- Ti3W4B8 in P42mc: r2SCAN D$_{calc}$ 10.79 g/cc, energy above the convex hull of competing phases 20 meV per atom, cohesion energy 7.12 eV/atom, DOS(E$_F$) 0.25 per eV per atom
- Cr2GeO5 in C2/c: r2SCAN volume per atom 9.8 Å³/atom
- orthorhombic Mg$_2$BeB$_2$C$_3$(1 0 0) slab in Amm2, no. 38: r2SCAN+rVV10 E$_{vac}$ − E$_F$ 3.40 eV
- BiInO3 in R3c, (01-12) surface: r2SCAN γ$_{surf}$ 0.75 J m-2